Computed values

With r2SCAN+rVV10, we obtain for PbSeO4 (lead(II) selenate) (P21/c, monoclinic) a density of 6.57 g/cm3, a signed distance to the hull of all other phases (positive above) of -108 meV atom⁻¹ and a cohesive energy (E_coh) of 3.96 eV per atom. Experimentally, it has a density of 6.37 g/cm³ (293 K). Calculations on Ag3AuCd (P21/m, monoclinic) with r2SCAN yield a density of 11.80 g/cm3, a signed distance to the hull of all other phases (positive above) of 13 meV atom⁻¹, a cohesive energy (E_coh) of 2.71 eV per atom and a DOS at the Fermi level of 0.26 per eV per atom. Calculations on Li3Rh2Zn4 (P-3m1, trigonal) with BEEF-vdW yield a density of 6.37 g/cm3, a signed distance to the hull of all other phases (positive above) of 2 meV atom⁻¹ and a DOS at the Fermi level of 0.34 per eV per atom. With optB86b-vdW, we obtain for Ta2ReS6 (Cm, monoclinic) a density of 7.39 g/cm3, a signed distance to the hull of all other phases (positive above) of -66 meV atom⁻¹ and a DOS at the Fermi level of 0.38 per eV per atom. With r2SCAN+U+rVV10, we obtain for Cu2FeO4 (Imma, orthorhombic) a density of 5.79 g/cm3 and a signed distance to the hull of all other phases (positive above) of 110 meV atom⁻¹. Calculations on Cu16Fe7PdSn8Se32 (I-42m) with r2SCAN yield a density of 5.63 g/cm3, a signed distance to the hull of all other phases (positive above) of 42 meV atom⁻¹ and a cohesive energy (E_coh) of 3.56 eV per atom. Calculations on Sc6ZnTe2 (Pnma, orthorhombic) with r2SCAN+rVV10 yield a density of 4.74 g/cm3, a signed distance to the hull of all other phases (positive above) of 7 meV atom⁻¹, a cohesive energy (E_coh) of 4.28 eV per atom and a DOS at the Fermi level of 0.86 per eV per atom. Calculations on Pd7In5 (C2/m, monoclinic) with r2SCAN yield a density of 10.69 g/cm3, a signed distance to the hull of all other phases (positive above) of 32 meV atom⁻¹, a cohesive energy (E_coh) of 3.94 eV per atom and a DOS at the Fermi level of 0.38 per eV per atom. Calculations on NdGaGe2O7 (P21/c, monoclinic) with r2SCAN+rVV10 yield a density of 5.77 g/cm3 and a signed distance to the hull of all other phases (positive above) of -2 meV atom⁻¹. Calculations on Fe3Co4Ge (P4/mmm, tetragonal) with r2SCAN yield a density of 8.56 g/cm3, a signed distance to the hull of all other phases (positive above) of 5 meV atom⁻¹, a cohesive energy (E_coh) of 4.79 eV per atom and a DOS at the Fermi level of 0.24 per eV per atom. Calculations on Ti6AuZn (Pm-3, cubic) with r2SCAN yield a density of 7.00 g/cm3, a signed distance to the hull of all other phases (positive above) of 10 meV atom⁻¹, a cohesive energy (E_coh) of 4.38 eV per atom and a DOS at the Fermi level of 1.07 per eV per atom. Calculations on CaNdMnTiO6 (Pc, monoclinic) with r2SCAN yield a density of 5.53 g/cm3 and a signed distance to the hull of all other phases (positive above) of 26 meV atom⁻¹.